Calculated properties

An F atom (no bond to the surface; accepting 3 H bonds from O) of reacted HF (split into F (with no bond to the surface) and H (on O)) on AlN(0001), with OH on three in four of the top Al atoms and H2O on the rest (coverage 1.00 per nm²) was studied in r2SCAN+rVV10 (remark: the slab has an unscreened polarization field; the surface is metastable, as it has a lower form; other products may be lower), where its shortest H···acceptor distance among hydrogen bonds accepted from O equals 1.31 angstrom and its vertical position with respect to the top non-H surface atom prior to adsorption equals 1.5 angstrom.
S on C's site next to Si on C's site in C in Fd-3m (charge -1, spin 1/2, about Cs symmetry, nucleus: S with 3 C at 1.72 to 1.97 Å and 1 Si at 1.93 Å, part of the defect, 1.97 Å from the atom with the most spin) was studied in HSE06 (remark: the isotropic part lacks core polarization), where its isotropic component of the sulfur-33 hyperfine interaction equals 154 MHz and its b(³³S) [A∥ = a + 2b] equals 24.3 MHz.
An ordered monolayer of the phosphonic acid C11H26NO3P (R-PO(OH)2 → RPO3H* + ½ H2, R = 11-aminoundecyl) on clean Ir(111) (surface density 5.24 molecules per nm², 1 in each cell) was studied in rev-vdW-DF2 (remark: this kind of calculation missed its lab check), where its z$_{max}$(molecules) − z$_{max}$(uncoated surface), excluding H atoms equals 16.4 angstrom.
Within a mean-field microkinetic model on r2SCAN+rVV10//rev-vdW-DF2 (worse than guessing on published processes), IrAl growth by thermal ALD (IrF$_{6}$ → Al(CH$_{3}$CH(CH$_{2}$)CH$_{3}$)3) on IrAl(110) with Al/Ir termination (doses: 10 Pa for 2 s then 100 Pa for 10 s, with 5 s purges) (remark: this model missed its lab check; saturation is unsure, as dense layers rebuild the surface; no growth of IrAl, with solid AlF3 favoured; that may be false, as this functional puts deposition too far uphill; the co-reactant alone keeps depositing its own metal) is found to have a net growth per cycle of aluminum at a deposition temperature of 400 °C of 0.00 atoms/nm² and a net growth per cycle of iridium at a deposition temperature of 400 °C of 0.00 atoms/nm².
Within r2SCAN+rVV10, one Kr atom in a-Al$_{3}$O$_{3}$N (at one cell's bottleneck, in a ring of 5 Al, 2 N and 3 O atoms, centred 1.84 Å from the nearest atom of the undisturbed glass, closest contact Kr to N 2.47 Å) (remark: a learned potential made the glass; bonds of the glass change; a lower path may be missing) is found to have a length of the diffusive jump over the energy barrier of 3.3 angstrom, a largest net atomic displacement in the glass network on barrier crossing of 0.9 angstrom, a migration energy E$_{m}$ for that individual jump from its shallower side, computed with coarser settings of 1.14 eV and a diffusion barrier of that individual hop from its more stable site, with coarser settings of 1.95 eV.
Within G0W0@ωB97X-D3(BJ)//ωB97X-D3(BJ), gaseous LaH(NEtMe)2 (name: bis(ethylmethylamido)hydridolanthanum) (remark: not checked against measurements) is found to have a BE of occupied level 13 (levels counted from the highest, degeneracies grouped) of 15.3 eV, a BE of occupied level 14 (levels counted from the highest, degeneracies grouped) of 15.7 eV, a BE of occupied level 15 (levels counted from the highest, degeneracies grouped) of 18.8 eV, a BE of occupied level 16 (levels counted from the highest, degeneracies grouped) of 18.9 eV, a BE of occupied level 17 (levels counted from the highest, degeneracies grouped) of 21.2 eV and a BE of occupied level 18 (levels counted from the highest, degeneracies grouped) of 23.6 eV.
Within r2SCAN, hafnium impurity atoms dissolved in dimolybdenum carbide (Mo$_{2}$C) in Pbcn (element-rich limits at μ$_{i}$ = μ$_{i}$(pure element) or where a vacancy formation energy reaches zero, other compounds neglected) (remark: this method missed its lab check) is found to have an equilibrium E$_{a}$ for Mo-vacancy-assisted diffusion from the ground-state site, Mo-rich of 5.08 eV and an activation energy for Mo-vacancy-mediated diffusion at equilibrium under C-rich conditions, referenced to the most stable site of 4.82 eV.
Within r2SCAN, a Ga atom (bonded to 4 O; 3.80 Å from the defect) at an O vacancy (charge +2; the missing O was bonded to 2 In and 1 Zn; nearest metals Zn at 2.4 Å, Zn at 2.6 Å, In at 2.7 Å, In at 3.0 Å and In at 3.1 Å) in amorphous In-Ga-Zn oxide (In:Ga:Zn = 2:1:3) (remark: not checked against measurements; a learned potential made the glass; without the cell's charged background, about 0.2 eV higher per unit of positive charge; with the core hole its sign may differ) is found to have a ΔE$_{B}$(Ga 1s, initial state) with respect to the pristine-film Ga average of -0.15 eV and an initial-state gallium 1s core-electron binding energy minus that of the same atom without the defect of -0.18 eV.